DFT results

* As dangling bond (backed by one As, one Ga and one In) with added OH near the interface of Al2O3 on As-terminated In0.5Ga0.5As(001), 1.3 Å from interface 2 on the In0.5Ga0.5As side, bottom As-terminated In0.5Ga0.5As(001) surface in contact with Al2O3: r2SCAN meta-GGA (remark: one site in one model; the site was built around H, so may be tight; a lower structure may be missing; the passivant doesn't stay bonded at the defect; the defect moves or rebonds away from this site; its depth differs with its charge; not checked against measurements) energy of the passivation reaction with O2 and H2 molecules as atom reservoirs, Fermi level at the mid-gap of In0.5Ga0.5As, exothermic < 0 -2.98 eV, H2O-based passivation reaction energy with 1/2 H2 by-product (negative if exothermic), Fermi energy at mid-gap of In0.5Ga0.5As -0.50 eV